BiCd15Se16 (Im-3m) was studied in B3LYP, where its enthalpy of formation equals -0.55 eV atom⁻¹.
Within HSE06 hybrid DFT, ZnSe2 (P-421m) is found to have an enthalpy of formation of -0.49 eV atom⁻¹.
Within r2SCAN meta-GGA, MnFe5Al6 (C2/m) is found to have an enthalpy of formation of -0.20 eV atom⁻¹.
Within B3LYP, In7Ga24AsO48 (Cm) is found to have an enthalpy of formation of -1.81 eV atom⁻¹.
Within r2SCAN+rVV10, Sb2OSe2 (P4/nmm) is found to have an enthalpy of formation of -0.58 eV atom⁻¹.
Within HSE06 hybrid DFT, lithium orthotellurate (Li6TeO6) (R-3) is found to have an enthalpy of formation of -1.79 eV atom⁻¹.
Within r2SCAN+D4, GeNb2Te4 (P2_1/c) is found to have an enthalpy of formation of -0.55 eV atom⁻¹.
Within r2SCAN meta-GGA, Ti3InO (Pm-3m) is found to have an enthalpy of formation of -1.25 eV atom⁻¹.